First-principles data

formula & symmetry & method & bulk modulus B [GPa] \\
\hline
TaCrGe & P6̄2m & r2SCAN & 224 \\
La₃RuSn & P2₁/m & MACE-MPA-0 (machine-learned potential) & 38 \\